| formula | space group | case | functional | remark | surface energy [J/m^2] |
|---|---|---|---|---|---|
| C2SO4F4 (010) surface | P21/c, #14 | - | r²SCAN+rVV10 | - | 0.12 |
| Mn5B3 | I4/mcm | (213) surface | r²SCAN | - | 2.55 |
| Ba8La15ScO32 (10-14) surface | R-3m, #166 | - | r²SCAN | perhaps lowered by a distortion | 0.87 |
| Mg26HgSe27 | Fm-3m | (100) surface | r²SCAN | - | 0.39 |
| NaGe2N3 (010) surface | Cmc21, #36 | - | r²SCAN+rVV10 | - | 1.71 |
| Hf2Zn | I4/mmm | (107) surface | r²SCAN | - | 1.96 |
| Zr3BiTe (001) surface | P21/m, #11 | - | r²SCAN+rVV10 | - | 0.88 |
| HfIrCu (130) surface | Cmcm, #63 | - | r²SCAN | - | 2.08 |
| La2Pt4B (100) surface | P21/m, #11 | - | PBEsol | - | 1.12 |
| YFe2GaC (110) surface | Cmcm, #63 | - | r²SCAN | - | 1.95 |
| CoNiAl2 | P4/mmm | (110) surface | r²SCAN | - | 2.02 |
| CuZnAuSnS4 (103) surface | I-4, #82 | - | r²SCAN+rVV10 | - | 0.56 |
| Pb23HgO24 (001) surface | Amm2, #38 | - | r²SCAN+rVV10 | - | 0.19 |
| Ge4Te3S (110) surface | P2/c, #13 | - | r²SCAN+rVV10 | - | 0.34 |
| Bi3Nb12ReO36 (100) surface | P1, #1 | - | r²SCAN | - | 0.72 |
| C15 ZrNi2 (110) surface | - | spin polarization neglected | r²SCAN | - | 2.23 |
| Sc3Sb2Se (103) surface | Immm, #71 | - | r²SCAN+rVV10 | - | 0.69 |
| NaAlTe2 (110) surface | I-42d, #122 | - | r²SCAN | - | 0.34 |
| Hf3TiO8 (-111) surface | P-1, #2 | - | r²SCAN | - | 1.35 |
| KAgHfTe3 (10-2) surface | P21/m, #11 | - | r²SCAN+rVV10 | - | 0.40 |
| Th2MgGa2 (310) surface | P4/mbm, #127 | - | r²SCAN | - | 1.38 |
| MgHgSi2P4 (101) surface | I-4, #82 | - | r²SCAN+rVV10 | may be polar | 1.10 |
| Er3CuAl3Si2 (21-30) surface | P-62m, #189 | - | r²SCAN | - | 1.37 |
| MgZn2-type UNi2 (10-12) surface | - | - | r²SCAN | - | 1.85 |
| Mg4GaAl3Cr4S16 | P2/m | (10-2) surface | r²SCAN | - | 1.04 |
| Na4HgO3 (11-1) surface | C2/c, #15 | - | r²SCAN | - | 0.43 |
| tungstenite (WS2) | P63/mmc, #194 | (0001) slab | r²SCAN+D4 | - | 0.17 |
| MgHgSnSe4 (105) surface | I-4, #82 | - | r²SCAN+rVV10 | - | 0.54 |
| Pt2Ga (610) surface | Pmma, #51 | - | r²SCAN | - | 1.49 |
| Ni4Pt5 | I4/mmm | (109) surface | r²SCAN+rVV10 | - | 2.14 |
| Ca2Ga2Se2S3 (0001) surface | P-3m1, #164 | - | r²SCAN+rVV10 | - | 0.12 |
| Pt7Au (110) surface | Fm-3m, #225 | - | r²SCAN | - | 1.73 |